Calculated properties

Q: What does DFT (r2SCAN) give for Y8PdGa2 (C2/m)?
A: The imaginary dielectric function ε_2 (interband only) at 3 eV is 11 and the imaginary dielectric function ε_2 (interband only) at 5 eV is 5.3.